Calculated properties

With B3LYP-D4/C-PCM, we obtain for the transition state in the aqueous oxidation of the Ge-H bond of Ge(SiH3)3-H (a cluster model of SiGe) by ClO⁻ (3 further explicit waters, etchant at 1 mol/L, one-step oxidation; at this point: Ge-O forms, H-O forms, Ge-H breaks and O-Cl breaks) a length of the Ge–H bond to the leaving group of 1.646 Å, an absolute value of the imaginary frequency of 612 cm^-1, a length of the forming Ge–O bond of 2.964 Å and an entering group–reaction centre–leaving group angle of 0 °. Calculations on the transition state in the aqueous oxidation of the Ge-H bond of GeH2(SiH3)-H (a cluster model of SiGe) by H2O2 with NH3 (3 further explicit waters, etchant at 1 mol/L, its parts already together, one-step oxidation; at this point: Ge-O forms, H-O forms, Ge-H breaks, O-O breaks and H transfer) with B3LYP-D4/C-PCM yield a length of the Ge–H bond to the leaving group of 1.659 Å, an absolute value of the imaginary frequency of 784 cm^-1, a length of the forming Ge–O bond of 2.819 Å and an entering group–reaction centre–leaving group angle of 15 °. With B3LYP-D4/C-PCM, we obtain for the transition state in the aqueous cleavage of the Ge-H bond of GeH3-H by HF2⁻ with NH4⁺ (3 further explicit waters, etchant at 1 mol/L, its parts already together, direct path with no adduct; at this point: Ge-F forms, Ge-H breaks and H transfer) a length of the Ge–H bond to the leaving group of 1.892 Å, an absolute value of the imaginary frequency of 622 cm^-1, a length of the forming Ge–F bond of 1.976 Å and an entering group–reaction centre–leaving group angle of 178 °. With B3LYP-D4/C-PCM, we obtain for the transition state in the aqueous cleavage of the Ge-H bond of GeH2(SiH3)-H (a cluster model of SiGe) by F⁻ (3 further explicit waters, etchant at 1 mol/L, direct path with no adduct; at this point: Ge-F forms, Ge-O forms, Ge-H breaks and H transfer) a length of the Ge–H bond to the leaving group of 2.117 Å and an absolute value of the imaginary frequency of 585 cm^-1.